{"formula": "Nb2CSSe", "case": "neutral S vacancy in a sheet, 35-atom cell", "xc": "PBEsol", "N(E) within ~0.4 eV of E_F [states/eV per atom]": 0.301}
{"formula": "Zr6AuSn", "sg": "Pm-3", "xc": "TASK", "N(E) within ~0.4 eV of E_F [states/eV per atom]": 0.703}
{"formula": "orthorhombic Ca₂CuZn₄Ge₃", "sg": "C222", "xc": "PBEsol", "N(E) within ~0.4 eV of E_F [states/eV per atom]": 0.257}
{"formula": "trigonal Pd₇Cu₄Ga", "sg": "P3̄m1", "xc": "HSE12", "N(E) within ~0.4 eV of E_F [states/eV per atom]": 0.246}
{"formula": "tetragonal Y₄ScSe₄", "sg": "I4/m", "xc": "r²SCAN", "N(E) within ~0.4 eV of E_F [states/eV per atom]": 0.633}
{"formula": "orthorhombic Sr₄Ga₃Ge", "sg": "Pmm2", "case": "lanthanum on the strontium site (La_{Sr}) (next to 5 Ga and 2 Ge), 1 in 16", "xc": "PBEsol", "N(E) within ~0.4 eV of E_F [states/eV per atom]": 0.727}
{"formula": "TaNb3C2", "sg": "Pmn21", "case": "neutral Nb-on-Ta antisite, 24-atom cell", "xc": "r2SCAN+SOC", "N(E) within ~0.4 eV of E_F [states/eV per atom]": 0.327}
{"formula": "hexagonal Ti₄SbN₂S", "sg": "P6̄m2", "case": "neutral carbon interstitial defect (Cᵢ), 32-atom cell", "xc": "r2SCAN+SOC", "N(E) within ~0.4 eV of E_F [states/eV per atom]": 0.439}
{"formula": "Ba2PtZn2", "sg": "C2/m", "case": "Ni substituting for Pt, 1 in 6", "xc": "N12", "N(E) within ~0.4 eV of E_F [states/eV per atom]": 0.658}
{"formula": "cubic Cu₃AsS₄", "sg": "P4̄3m", "case": "vanadium on the copper site, 1 in 12", "xc": "r²SCAN", "N(E) within ~0.4 eV of E_F [states/eV per atom]": 0.311}
{"formula": "monoclinic Hf₄CN₃", "sg": "C2/m", "xc": "vdW-DF3-opt2", "N(E) within ~0.4 eV of E_F [states/eV per atom]": 0.267}
{"formula": "orthorhombic Rh₅PtAl₆", "sg": "Cmmm", "case": "neutral vacancy on the aluminum sublattice (V_{Al}) (next to 6 Al, 2 Pt and 6 Rh), 36-atom cell", "xc": "vdW-DF", "N(E) within ~0.4 eV of E_F [states/eV per atom]": 0.285}
{"formula": "tetragonal Zr₄GaCo", "sg": "I422", "xc": "HSE06", "N(E) within ~0.4 eV of E_F [states/eV per atom]": 0.805, "modulus of rigidity (Hill average) [GPa]": 32.07, "aggregate Young's modulus Y (VRH) [GPa]": 88.38, "ν (Hill average)": 0.378, "polycrystalline longitudinal sound velocity [km/s]": 4.786, "speed of sound (shear waves, polycrystal) [km/s]": 2.119}
{"formula": "orthorhombic MnFe₄Pt₃Ni₄", "sg": "Pmmm", "case": "neutral vacancy on the nickel sublattice (V_{Ni}) (next to 6 Fe, 2 Ni and 4 Pt), 48-atom cell", "xc": "r2SCAN+rVV10", "N(E) within ~0.4 eV of E_F [states/eV per atom]": 0.593, "spin polarization around the Fermi energy [%]": -53.66, "total spin moment m_s of the cell [μB]": 82.13, "highest spin magnetic moment among all atomic sites [μB]": 3.912}
{"formula": "monoclinic Zr₃MoRu₂Si₃", "sg": "Cm", "xc": "LDA", "N(E) within ~0.4 eV of E_F [states/eV per atom]": 0.398}
{"formula": "Co6TiSi4", "sg": "P-6m2", "xc": "r²SCAN", "N(E) within ~0.4 eV of E_F [states/eV per atom]": 0.689}